crystal, symmetry, case, functional, remark, formation enthalpy [eV]
Hf2 S6 Sn1, -, "neutral V_Hf in a sheet, relative to the pure elements, supercell of 36 atoms", r2SCAN+D3(BJ)-ATM, doubtful: it includes the strain energy of another functional's geometry, 7.70
ZnPbTi4N2, P-6m2, "neutral N vacancy, 32-atom cell, from the pure elements", DFT (LDA), doubtful: it includes the strain energy of another functional's geometry, 5.26
Ge1 O4 Si1, "P2221, No. 17", "neutral V_O (next to 2 Si), relative to the pure elements, supercell of 24 atoms", DFT-r2SCAN, -, 5.67
Al2 Ca1 Mg2 N4, "Cm, No. 8", "neutral V_Al (site 2 of 2), relative to the pure elements, supercell of 27 atoms", DFT-HSE06, doubtful: it includes the strain energy of another functional's geometry, 8.92
As1 Ga4 In3 P6, "Cm, No. 8", "neutral V_In (site 3 of 3), relative to the pure elements, supercell of 28 atoms", SevenNet-l3i5 (machine-learned potential), -, 2.94
K1 Rb1 Se5, "Cm, No. 8", "neutral V_Se (4-fold site), relative to the pure elements, supercell of 28 atoms", DFT (LDA), doubtful: it includes the strain energy of another functional's geometry, 1.46
ZrTa2NbN4, P-6m2, "neutral H interstitial, 32-atom cell, from the pure elements", AM05, doubtful: it includes the strain energy of another functional's geometry, 0.74
Pb4 S5 Se2 Sn3, "Cm, No. 8", "neutral Pb_Sn (site 3 of 3), relative to the pure elements, supercell of 42 atoms", DFT-HSE06, -, -0.44